DFT results

Q: What does DFT (LDA) give for cubic PbHfO3 in Pm-3m?
A: The electron band mass is 0.27 mₑ.

Task: estimate the optB88-vdW result for WMoTe₄ in No. 187 (+2% biaxial strain in the (0001) plane).
Answer: computed minimum direct band gap 0.695 eV